First-principles data

clean (110) surface of tungsten, MoCl5 adsorbed on a full inhibitor layer of methanethiol (bound by MeSH → CH3S* + ½ H2; 8.1 per nm²), less one molecule per cell,, 1.48 nm² cell, gas at 10 Pa
functional: transition-state theory on rev-vdW-DF2//r²SCAN+rVV10
remark: not checked against measurements; each molecule is taken to wait as the bound ion; the adsorbed precursor is ionized, so this holds only at about one per cell; the reference layer relaxed to a lower form; with estimated vibrations
log₁₀ of the equilibrium fractional surface coverage of the undissociated molecule at 400 °C, reactions excluded: 0.0

w-aluminum nitride, substitutional H impurity at the N site (H_N), charge -1, 1 unpaired electron, H relaxed off the site, like an interstitial beside a vacancy, no free-carrier scattering, 1e20 defects/cm³, averaged over directions
functional: r²SCAN + T-matrix and Boltzmann transport
remark: this method missed its lab check on dopants that give free carriers; leaves out scattering by the defect's spin or reorientation; the change in the bonds probably reaches beyond the atoms calculated
lattice thermal conductivity κ_L at 300 K in the mass-only approximation for defect scattering: 325 W/m·K

m-hafnia, substitutional Be impurity at the Hf site (Be_Hf), in the growth that favours it most, with chemical potentials relative to the elements of -4.85 eV for Be and -9.21 eV for Hf
functional: r²SCAN with HSE06 band edges
remark: not checked against measurements
E_form at the VBM (q = +2): 2.87 eV
E_form at the VBM (q = +1): 3.66 eV
E_form at the VBM (q = -2): 6.93 eV
midgap formation energy: 1.25 eV

amorphous SiO2 surface with an OH density of 4.1 nm⁻², reaction [C8H11O2Si]* + Mo(CO)6 → [C8H11O2Si]Mo(CO)5* + CO at a full inhibitor layer of trimethoxy(phenyl)silane (bound by SiPh(OMe)3 + H* → SiC8H11O2* + CH4O; 2.1 per nm²), less one molecule per cell,, 1.45 nm² cell
functional: rev-vdW-DF2//r²SCAN+rVV10
remark: not checked against measurements; one patch of a glass that a learned potential made; the reference layer relaxed to a lower form; the slab has a lower form
E_TS relative to the separated reactants: 1.04 eV
barrier height measured from the adsorbed state: 1.70 eV
reaction energy to the adsorbed products, relative to the separated reactants: 0.54 eV
overall energy change of reaction from isolated reactants to isolated products: 0.71 eV

GaAs in F-43m, ordered alloy with Zn on 1 of 8 Ga sites, neutral Ga7ZnAs8 cell of symmetry F-43m, in tension along [111], other stresses relaxed
functional: r2SCAN meta-GGA
length of the most stretched Ga–As bond at 0% tensile strain: 2.467 Å
length of the most stretched Ga–As bond at 1% tensile strain: 2.479 Å
length of the most stretched Ga–As bond at 2.5% tensile strain: 2.498 Å
length of the most stretched Ga–As bond at 5% tensile strain: 2.537 Å
length of the most stretched Ga–As bond at 7.5% tensile strain: 2.581 Å
length of the most stretched Ga–As bond at 10% tensile strain: 2.640 Å

SiHF3* dissociation to SiF3* + H* over the Ru/Si-terminated CsCl-type RuSi(110) slab
functional: optB88-vdW//rev-vdW-DF2
remark: not checked against measurements; a pose with a barely broken bond is lower
energy change of the surface reaction, each species adsorbed on its own: -0.87 eV

reaction Nb(CH3)3Cl2(g) + 3/2 Si2H6(g) → NbSi2(s) + SiCl2(g) + 3 H2(g) + 3 CH4(g)
functional: optB88-vdW//rev-vdW-DF2
remark: this method missed its lab check, putting depositions too far uphill
electronic contribution to the reaction energy: -3.07 eV
Gibbs reaction energy at 200 °C, all gases at 1 bar each: -5.20 eV
Gibbs reaction energy at 300 °C, all gases at 1 bar each: -5.65 eV
Gibbs reaction energy at 400 °C, all gases at 1 bar each: -6.09 eV

the gas-phase reaction Ni(dmap)2 → Ni(dmap) + dmap, dmap: 1-dimethylamino-2-propoxide
functional: PBE0-D3(BJ)
remark: not checked against measurements; a ground state's spin is unsure
reaction enthalpy Δ_rH at T = 298 K: 412.3 kJ mol⁻¹
ΔS_rxn (298 K, 1 bar): 247 J/(mol K)

La,Al-codoped polar orthorhombic (Pca2_1) ZrO2 with La on 3.12% and Al on 3.12% of the cation sites and compensating vacancies on 1.56% of the O sites, stress-free, one quasi-random Zr30LaAlO63 cell
functional: r²SCAN+rVV10
volume per cation: 33.91 Å^3
average anion off-centering along the polar direction, relative to the fluorite sites: 0.281 Å

gaseous ReBr, name: rhenium monobromide
functional: CCSD(T)//ωB97X-D3(BJ)
remark: not checked against measurements; a ground state's spin is unsure
ionisation energy (vertical): 7.92 eV
AIE: 7.71 eV
vertical electron affinity (VEA): 1.86 eV
electron affinity (adiabatic): 1.92 eV

Si0.5Ge0.5(100)-(2×1), with one H on each dimer atom, etch step (*Ge)(*Si)Si(OH)2 + H2O(g) → (*Ge)Si(OH)3 + *SiH (H2O breaking the Si-Si back bond; once the site has reacted with 1 H2O), at the Si that starts bonded to O at 1.64, O at 1.65, Si at 2.36 and Ge at 2.41 Å, whose 2.36 Å bond breaks, 1.22 nm² cell
functional: HSE06-D3(BJ)//r²SCAN+rVV10 with a CCSD(T) cluster correction
remark: not checked against measurements; one random arrangement of the alloy
adsorption energy of the pre-reaction complex (negative if exothermic): -0.43 eV
relative energy of the product (separated reactants = 0): -0.94 eV

amorphous InGaZnO4 of low density (5.53 g/cm³), O atom (neighbours Zn at 1.98 Å (which has 4 O), Zn at 1.99 Å (4 O), In at 2.08 Å (5 O), In at 2.38 Å (4 O); 3.69 Å from the defect) at an O vacancy holding one H (charge -1; as H on metal; the missing O was bonded to 3 In and 1 Zn; nearest metals In at 1.7 Å, Zn at 2.0 Å, In at 2.5 Å, In at 2.7 Å and In at 2.8 Å)
functional: r2SCAN meta-GGA
remark: such values missed their lab check; a learned potential made the glass; it may ionize in a larger cell; metals trap two of the electrons, and in HSE06 such forms are almost never as stable as charge +1
oxygen-17 quadrupolar coupling C_Q: 2.83 MHz
asymmetry η_Q of the quadrupole coupling tensor: 0.24

doubly H-occupied O vacancy in amorphous gallium zinc oxide (Ga/Zn = 1/5)
functional: r2SCAN meta-GGA
remark: a learned potential made the glass; not checked against measurements
SD over sites of the vacancy-filling reaction energy per H atom, H2 gas as source, charge 0 before and 0 after filling, E_F = E_CBM: 0.27 eV
SD over sites of the vacancy-filling reaction energy per H atom, H2 gas as source, charge +2 before and 0 after filling, E_F = E_CBM: 0.36 eV

diffusion of the interstitial H along the Σ7 (321)[-111] symmetric tilt grain boundary in diamond-cubic Si, charge 0
functional: DFT (PBEsol)
remark: not checked against measurements
E_seg vs. the same defect in bulk Si (negative = bound): -0.73 eV

Si46N32C26H28 model of a-SiCN:H at 21 at% H, reaction Si-H + NH3 → Si-NH2 + H2 of one molecule with one Si-H bond, at one 1.49 Å bond picked for a low transition state, with the attacked Si bonded to 1 H and 3 C, and the leaving H to 1 Si
functional: PBE0-D3(BJ) on r²SCAN+rVV10 geometries
remark: the glass is a bond-switching model; this glass's gap and easiest reactions may be those of defects
calculated Γ-point band gap of the cell before the molecule is introduced: 4.65 eV
calculated supercell band gap at Γ with the unreacted molecule nearby: 4.65 eV
calculated zone-centre energy gap of the cell at the product geometry: 4.65 eV

isolated neutral Co–Ta atom pair, lowest electronic state found, the interaction energy over the bare nuclei's repulsion
functional: scalar-relativistic r²SCAN
remark: not checked against measurements; r2SCAN's free Co atom has a configuration that isn't the lowest in CCSD(T); lacks spin-orbit coupling, which matters here
V(r)/[Z₁Z₂e²/(4πε₀r)] at a separation of 1 Å: 0.00437
V(r)/[Z₁Z₂e²/(4πε₀r)] at a separation of 1.1 Å: 0.00278
V(r)/[Z₁Z₂e²/(4πε₀r)] at a separation of 1.2 Å: 0.00172
V(r)/[Z₁Z₂e²/(4πε₀r)] at a separation of 1.3 Å: 0.000999
V(r)/[Z₁Z₂e²/(4πε₀r)] at a separation of 1.4 Å: 0.000528
V(r)/[Z₁Z₂e²/(4πε₀r)] at a separation of 1.5 Å: 0.000226